| compound | case | method | remark | equilibrium defect charge for any Fermi-level position within the band gap of monolayer MoS2 [e] |
|---|---|---|---|---|
| interstitial hydrogen close to the interface of a-Al2O3 on 1L MoS2 | 1.0 Å into the amorphous Al2O3 from interface 1, bonded to 1 O at charge +1, bonded to 1 S at charge -1 | TASK | one site in one model; shallow levels aren't counted | 1 |
| O vacancy near the interface of amorphous SiO2 on single-layer MoS2 | 4.0 Å into the amorphous SiO2 from interface 2, at a site bonded to 2 Si | r2SCAN+rVV10 | one site in one model; shallow levels aren't counted | 0.00 |
| an O vacancy near the interface of amorphous HfO2 on monolayer MoS2 | 2.2 Å into the amorphous HfO2 from interface 2, at a site bonded to 3 Hf | r2SCAN+rVV10 | one site in one model; shallow levels aren't counted; a lower structure may be missing | 2 |